Task: estimate the r²SCAN+SOC result for In3P2Sb (I4/mmm) (at 1 GPa).
Answer: DOS near E_F (about ±0.2 eV) 0.481 states/eV per atom

Q: What does r²SCAN+SOC give for Ti3SiC (Cmcm)?
A: The DOS near E_F (about ±0.2 eV) is 0.586 states/eV per atom.

Q: What does rVV10 give for TiWS3Se (R3m)?
A: The DOS near E_F (about ±0.2 eV) is 0.427 states/eV per atom.

Q: What does HSE06 give for Li7Cu (Cmmm) (under +3% shear between [010] and [100]) (remark: doubtful: it relaxed to a cell whose proportions differ from the given one's by over 8%)?
A: The DOS near E_F (about ±0.2 eV) is 0.364 states/eV per atom, the strain energy E_s is 0.870 meV per atom and the stress in shear is 0.401 GPa.

Task: estimate the r2SCAN result for Pd8AgAu (P2/m) (at the lattice parameters of Cu8AgAu).
Answer: DOS near E_F (about ±0.2 eV) 1.347 states/eV per atom, shear modulus (VRH average) 88.61 GPa, E_VRH 248.2 GPa, Hill-averaged Poisson ratio 0.400, polycrystalline longitudinal sound velocity 5.983 km s⁻¹ and polycrystalline shear wave velocity 2.439 km s⁻¹

Task: estimate the PBEsol result for AuCu2GaS4 (I-42m) (-2% biaxial strain in the (001) plane).
Answer: DOS near E_F (about ±0.2 eV) 0.627 states/eV per atom, strain energy E_s 3.179 meV per atom and average of the two in-plane principal stresses (tension taken as positive) -1.329 GPa

Q: What does r2SCAN give for Ca2Ni4AgP3 (P-4m2) (remark: doubtful)?
A: The DOS near E_F (about ±0.2 eV) is 0.486 states/eV per atom.

Task: estimate the rSCAN result for SrIr4P3 (P4/mmm).
Answer: DOS near E_F (about ±0.2 eV) 0.328 states/eV per atom

Q: What does r²SCAN+SOC give for CsCl-type TiRu?
A: The DOS near E_F (about ±0.2 eV) is 0.233 states/eV per atom.

Q: What does MS1 give for TiRuRhIn (F-43m)?
A: The DOS near E_F (about ±0.2 eV) is 0.128 states/eV per atom.

Q: What does AM05 give for Nb8Fe (I4/mmm)?
A: The DOS near E_F (about ±0.2 eV) is 0.988 states/eV per atom.

Task: estimate the SCAN result for Pb3HgTe4 (P4/mmm) (remark: doubtful: the average over energy may be far from the value at the Fermi level itself, and can even change the other way).
Answer: DOS near E_F (about ±0.2 eV) 0.384 states/eV per atom